Calculated properties

[DFT-HSE06] rutile SnO2 (P4_2/mnm, No. 136), Zn_Sn, charge -1, spin 1/2, about Cs symmetry, nucleus: Sn with 6 O at 2.00 to 2.13 Å, 2.13 Å from the atom with the most spin (remark: the isotropic part lacks core polarization): isotropic component of the tin-119 hyperfine tensor = 144 MHz, ¹¹⁹Sn dipolar hyperfine coupling T (A∥ = a_iso + 2T) = 5.55 MHz